Simulation summary

Task: estimate the r²SCAN+rVV10 result for P21/c Hf$_{0.5}$Zr$_{0.5}$O$_{2}$ with 3.12% of the cations replaced by Sr, charge-balanced by O vacancies at 1.56% site concentration (clamped to the polar phase's (111) plane at 0% biaxial strain, in its own lowest orientation, one quasi-random Zr16Hf15SrO63 cell) (remark: the monoclinic phase is strongly distorted).
Answer: average Bader charge of Hf 2.73 e

Task: estimate the rev-vdW-DF2//r²SCAN+rVV10 result for the reaction F(g) → F(surface) on initially bare Ag(100), after adsorbing 9.0 F per nm² (1.33 nm² cell) (remark: r2SCAN+rVV10 missed its lab check).
Answer: mean ΔE$_{rxn}$ from zero up to this coverage -3.62 eV

Task: estimate the PBEsol on HSE06 geometries result for an Y–vacancy defect pair (YAl–VAl) in corundum (Al$_{2}$O$_{3}$) (charge 0, spin 1/2, about C1 symmetry, nucleus: O with 4 Al at 1.84 to 2.01 Å, 2.51 Å from the atom with the most spin) (remark: a lower, rearranged state exists).
Answer: a$_{iso}$(¹⁷O) -9.03 MHz, ¹⁷O anisotropic hfi parameter (A∥ − a)/2 -18.2 MHz, electric quadrupole interaction constant eQV_zz/h of O-17 0.86 MHz and net spin within the atom's Voronoi cell 0.111 electrons

Q: What does PBEsol ΔSCF on HSE06 geometries give for an O atom (bonded to 3 Si at 1.83 to 1.85 Å; 4.0 Å from the defect's centre; 1.3 Å into the 4H-SiC from the interface) at interstitial C (charge +2; 1.6 Å into the amorphous SiO2 from the interface) in a stack of SiO$_{2}$-covered 4H-SiC(1$\bar{1}$00) (remark: atoms' shifts narrowly missed their lab check; one small model of the interface; includes a wider rearrangement of the stack; atoms move off their sites)?
A: The O 1s core-level shift relative to the same atom in the defect-free structure is 2.26 eV, the contribution of initial-state effects to the oxygen 1s XPS shift compared with the same atom without the defect is 2.58 eV and the final-state (screening) contribution to the O 1s binding energy shift relative to the same atom in the defect-free structure is -0.32 eV.

Q: What does LAK ΔSCF on r²SCAN geometries give for a Zn atom (with a share of the trapped electrons; neighbours O at 1.96, 1.98 and 2.07 Å; nearest metal In at 2.62 Å; 3.88 Å from the defect) at interstitial H (charge -1; as a hydroxyl; nearest metals Zn at 2.5 Å, In at 2.6 Å, In at 2.6 Å, Zn at 2.7 Å and In at 2.9 Å) in amorphous In-Zn mixed oxide with a molar In-to-Zn ratio of 2:1 (remark: not checked against measurements; a learned potential made the glass; it may ionize in a larger cell; metals trap two of the electrons, and in HSE06 such forms are almost never as stable as charge +1; includes a lasting rearrangement of the glass; without the cell's charged background, about 0.2 eV higher per unit of positive charge)?
A: The Zn 2p BE shift vs. mean Zn BE of the defect-free film is -0.28 eV.

Task: estimate the optB88-vdW//rev-vdW-DF2 result for the reaction Al(EtCp)Cl* → AlCl* + (EtCp)* on Al-terminated Ni2Al3(10-11) (remark: the same calculation in rev-vdW-DF2 missed its lab check; DFT didn't follow the whole path).
Answer: E$_{a}$ from the adsorbed reactant 0.63 eV

Task: estimate the r²SCAN+rVV10 result for the ligand transfer F* + AlCl(CH3)2 → CH3* + AlFCl(CH3), which hands CH3 to a top Ti atom (originally bonded to 4 O and 2 F) on fluorinated anatase TiO2(101), with 10.3 F per nm² (1.16 nm² cell) (remark: its electronic state is in doubt; the path was followed in a higher electronic state).
Answer: ZPVE correction to the activation barrier from the adsorbed state 0.08 eV and ZPE contribution to the adsorption energy of the unreacted adsorbed state 0 eV

Task: estimate the harmonic transition-state theory on optB88-vdW//rev-vdW-DF2 result for the reaction Co(CO)3(NO)* → Co(CO)2(NO)* + CO* on Si-terminated CoSi2(111) precovered with 5.4 Co per nm² (1.12 nm² cell) (remark: the same calculation in rev-vdW-DF2 missed its lab check on clean surfaces' barriers; an adsorbed state may be short-lived; it may split as it lands; no saddle was found on the path; may be too fast, as any rise to the separated fragments isn't counted).
Answer: lg(k$_{fwd}$/s⁻¹) at 200 °C 12.8, lg(k$_{fwd}$/s⁻¹) at 300 °C 12.9 and lg(k$_{fwd}$/s⁻¹) at 400 °C 13.0

Task: estimate the B3LYP-D4/C-PCM result for TS2 of the aqueous ScCl$_{2}$(H$_{2}$O)-NHSc(OH)$_{2}$(H$_{2}$O) + F⁻ reaction (Sc–N cleavage, cluster model of ScN) (3 further explicit waters, etchant at 1 mol/L, a path on which the metal first binds the new group; at this point: Sc-N breaks and H transfer).
Answer: Sc-N bond distance (bond to the leaving group) 2.600 angstrom and magnitude of the imaginary vibrational frequency 1108 cm⁻¹

Q: What does PBE0-D3(BJ)/SMD//B3LYP-D4 give for aqueous Si-Si bond oxidation by H$_{2}$O$_{2}$ with added NH$_{3}$ in the SiHF$_{2}$-SiH$_{3}$ cluster used to model silicon (3 further explicit waters, etchant at 1 mol/L, its parts already together, an alternative to the lowest path found, multistep oxidation) (remark: this method missed its lab check)?
A: The ΔG‡(25 °C, largest rise from reactants or any earlier minimum) is 31.2 kJ mol⁻¹.

Q: What does DFT (r2SCAN) give for an O atom (bonded to 3 In; 3.09 Å from the defect) at an O vacancy with one H 2.6 Å away (charge -1; as H on metal; the missing O was bonded to 3 In; the metals nearest to the vacant site are In at 1.9 Å, In at 2.2 Å, In at 2.3 Å, In at 2.9 Å and Zn at 3.2 Å) in amorphous In-Ga-Zn-O (In:Ga:Zn = 10:1:1) (remark: such values missed their lab check; a learned potential made the glass; it may ionize in a larger cell; metals trap two of the electrons, and in HSE06 such forms are almost never as stable as charge +1)?
A: The nuclear quadrupole coupling constant C_Q of ¹⁷O is 2.24 MHz and the quadrupolar asymmetry parameter η$_{Q}$ is 0.50.

Q: What does HSE06 on r²SCAN geometries give for an excess Mo atom in non-crystalline ZrO$_{2}$ (charge +3, Fermi level at mid-gap, mean over cells' lowest sites) (remark: not checked against measurements; a learned potential made the glass)?
A: The insertion energy relative to an isolated Mo atom is -6.35 eV.